Simulation summary

| Formula | Space group | Method | Remark | b-axis length [angstrom] |
|---|---|---|---|---|
| YBO3 | Pnma | r²SCAN | doubtful: two programs disagree under PBEsol | 8.613 |